Simulation summary

At the r2SCAN with independent particles and r2SCANh's gap level, Ag2Ta4O11 (R-3c) (gap: own, wavelength: 589, thickness: 500) shows a polarization-dependent absorption edge shift of 0.07 eV, an α at λ = 589 nm of 0.00 per μm, a theoretical maximum solar cell efficiency for a film 500 nm thick of 0.0 %, an ion-clamped dielectric constant within the independent-particle approximation (IPA) of 5.03 and an Abbe number Vd of 23.1.